First-principles data

According to r2SCAN+rVV10, Cd$_{2}$Ge$_{2}$As$_{3}$N (C2) has a formation energy of -0.05 eV per atom.

At the r²SCAN level, K$_{3}$SbSeS$_{3}$(11-23) (R3c) (remark: perhaps lowered by a distortion) shows a surface energy of 0.32 J/m².

At the r2SCAN+rVV10 level, PbHg2I6 (C2/m) shows a density of 6.06 g/cm³, an energy above competing phases of 27 meV/atom and a cohesive energy of 1.92 eV/atom.

At the r²SCAN level, W$_{23}$TcN$_{48}$ (C222) shows a formation energy of -0.27 eV per atom.

According to r2SCANh, Cu$_{9}$Al$_{27}$BiAs$_{17}$Se$_{18}$ (Pmm2) has a net magnetic moment of 0.00 μB per atom.

According to r²SCAN, rhombohedral perovskite BiAlO$_{3}$ has a depth of the self-trapped hole's level of 1.09 eV and a hole self-trapping energy of 0.384 eV.

At the derived from HSE06, and from the study of a defect (r2SCAN, against HSE06's band edges, with one trapped carrier's self-interaction removed), and from the study of a defect (r2SCAN, against HSE06's band edges) level, a hydrogen interstitial (H$_{i}$) in AgTaP$_{2}$O$_{6}$(P$_{2}$O$_{7}$) (P2$_{1}$2$_{1}$2$_{1}$) shows a formation energy of H⁺ at hydrogen's donor level of 1.13 eV.

According to HSE, Ba$_{24}$ZrSn$_{7}$O$_{40}$ (I-4m2) has a volume of 18.5 Å³ per atom.

According to G0W0 with spin-orbit coupling, Cd$_{4}$Te$_{6}$O$_{13}$Cl$_{6}$ (P-1) has a calculated band gap of 5.15 eV.

At the r2SCAN+rVV10 level, InAl$_{2}$P$_{3}$ (Cc) shows a density of 3.31 g/cm³, an energy above competing phases of 3 meV/atom and a cohesive energy of 4.07 eV/atom.

At the r²SCAN level, Sr$_{2}$MgTeO$_{6}$ (C2/m) shows a depth of the self-trapped electron's level of 1.88 eV, an electron self-trapping energy of 0.31 eV and a self-trapping energy of an electron on a metal or metalloid of 0.31 eV.

According to r²SCAN, V$_{3}$Mo$_{2}$O$_{12}$ (Pbcn) has a bulk modulus of 82 GPa.

According to r²SCAN, the (100) surface of ZnTa2N4 (Fd-3m) has a surface energy of 1.47 J/m².

According to r²SCAN, Fe$_{2}$Pt$_{3}$Al(010) (Cmmm) has a work function of 4.86 eV.

At the r2SCAN+rVV10 level, ScHf$_{3}$S$_{6}$(10-1) (C2/m) shows a work function of 3.99 eV.

At the r²SCAN level, Y$_{3}$Co$_{2}$Ga$_{9}$(011) (Immm) shows a surface energy of 1.26 J/m².